Simulation summary

Q: What does r²SCAN ΔSCF on HSE06+D3(BJ) geometries give for an O atom (bonded to 5 Hf at 2.13 to 2.79 Å; 2.3 Å from the defect's centre; 6.1 Å into the amorphous HfO2 from the other interface) at an O vacancy (charge +2; 6.1 Å into the amorphous HfO2 from the interface) in a stack of a-HfO2/1L-MoS2 heterostructure (remark: atoms' shifts narrowly missed their lab check; one small model of the interface; includes a wider rearrangement of the stack)?
A: The O 1s core-level shift with respect to the mean binding energy in the interior of a-HfO2 without the defect is 0.45 eV.

Task: estimate the RPBE on r²SCAN geometries result for Au in solid solution in molybdenum mononitride in Pnma (Δμi ≤ 0 and vacancy E_f ≥ 0 as the only bounds on the rich limits, no limits from other compounds) (remark: the same calculation in r2SCAN missed its lab check; the perfect host can distort, which makes this less sure; this route is in doubt).
Answer: Q (V_Mo mechanism, equilibrium, Mo-rich, from the most stable site) 2.60 eV and equilibrium activation energy for diffusion by the Mo vacancy mechanism, relative to its most stable site (N-rich limit) 2.16 eV

Q: What does r²SCAN+rVV10 give for a C atom (bonded to 2 H, N and C; 2.9 Å above the adsorbate-free surface's top heavy atom; one of 4 alike) of intact adsorbed Ta(NtBu)(NEt2)3 on bare alpha-Al2O3 (0001) (surface concentration Γ = 0.73 nm⁻²) (remark: partly dissociated, with a bond stretched by over 18%)?
A: The r(C-H) is 1.09 Å, the r(C-N) is 1.48 Å and the d(C–C) is 1.53 Å.

Task: estimate the HSE06 result for interstitial H in amorphous Sn-Zn-O with an Sn/Zn atomic ratio of 1/2 (electron chemical potential at the CBM, ½H2 as the reservoir) (remark: a learned potential made the glass; not checked against measurements).
Answer: standard deviation of the formation energy over sites, charge state +1 0.21 eV

Task: estimate the HSE06 result for Be_B–Si_B in h-boron nitride in P63/mmc (at the measured lattice, charge +1, spin 1/2, about C1 symmetry, nucleus: N with 3 B at 1.44 to 1.48 Å, 2.51 Å from the atom with the most spin).
Answer: isotropic ¹⁴N hfcc 2.24 MHz, axial part b of the ¹⁴N hyperfine interaction (A∥ = a_iso + 2b) 3.07 MHz, ¹⁴N nuclear quadrupole coupling constant -0.30 MHz, quadrupole asymmetry parameter 0.65, integrated spin magnetization in the atom's Voronoi volume 0.059 electrons and site-projected net spin of s character (PAW sphere) 0.002 electrons

Task: estimate the r²SCAN+rVV10 result for a surface Ti atom (bonded to 8 Si, and to Br of the adsorbate; 0.1 Å above the adsorbate-free surface's top heavy atom; one of 2 alike) beside reacted Br2 (split into 2 × Br (on Ti)) on bare C54-TiSi2(001) (coverage 0.64 per nm²) (remark: the thin slab distorts; the surface is metastable, as it has a lower form; other products may be lower).
Answer: d_min(Ti–Si) 2.63 Å, longest Ti–Si bond length 2.89 Å and Ti–Br(ads) bond length 2.42 Å

Q: What does optB88-vdW on rev-vdW-DF2 geometries give for an ordered monolayer of the carboxylic acid C19H38O2 (R-COOH → RCOO* + ½ H2, R = octadecyl) on bare Pt(111) (4.28 molecules per nm², 2 per cell) (remark: not checked against measurements)?
A: The energy change per molecule on reaction of the gas with the uncoated surface (negative if energy is released) is -2.40 eV.

Task: estimate the r²SCAN result for an O atom (bonded to 2 In, 1 Ga and 1 Zn at 1.99 to 2.34 Å) in amorphous indium gallium zinc oxide with an atomic ratio of In:Ga:Zn = 3:1:1 (undefected host, quenched structure no. 5) (remark: such values missed their lab check; a learned potential made the glass).
Answer: C_Q(¹⁷O) -2.08 MHz and η (EFG) 0.78

Q: What does r²SCAN+rVV10 give for the band of the C-H stretch of CH3 bonded to N (the lower in wavenumber of 2 such; one mode per cell) at the reacting site after the step Hf(NEtMe)4 → Hf(NEtMe)3* + NEtMe* on bare p(2x2) Ge(100) slab with buckled Ge–Ge dimers (computational cell 1.3 nm² in area) (remark: the product may have lower forms)?
A: The mean bond distance of the stretching bonds is 1.105 Å and the Cartesian interatomic force constant along the bond is 26.1 eV/Å².

Task: estimate the r²SCAN result for an In atom (bonded to 6 O at 2.13 to 2.36 Å) in amorphous In-Zn oxide (In:Zn = 1:3) (defect-free, quenched sample 7) (remark: such values missed their lab check, which had only other elements; a learned potential made the glass).
Answer: C_Q (e²qQ/h) of ¹¹⁵In -104 MHz and η (EFG) 0.43

Q: What does RPBE on r²SCAN geometries give for Rh migration by the vacancy mechanism in NbB2 in P6/mmm (on Nb's site, paired with a vacancy of Nb) (remark: not checked against measurements)?
A: The Eb(solute–vacancy), with Eb > 0 for attraction is -0.04 eV.

Task: estimate the B3LYP-D4/C-PCM result for the third intermediate in the aqueous cleavage of the Si-O bond of Si(NH2)2(OH)-OSiH3 (a cluster model of silicon oxynitride) by HF with H3PO4 (3 further explicit waters, etchant at 1 mol/L, its parts already together, associative path; at this point: adduct).
Answer: distance between the central Si and the leaving O 1.735 Å, new Si–F bond length 1.697 Å and entering group–reaction centre–leaving group bond angle 175 deg